Simulation summary

| crystal | space group | case | method | calculated energy gap [eV] | expt. |
|---|---|---|---|---|---|
| silicon nitride | P6_3/m | 15 GPa, relaxed from P63/m | HSE06@PBE | 5.99 | Si3N4 (amorphous) at ambient pressure: band gap 5.0 eV (approximate value) |
| ordered AlTe0.5Se0.25S0.25 | P3m1 | - | PBE+D3(BJ) | 0.88 | - |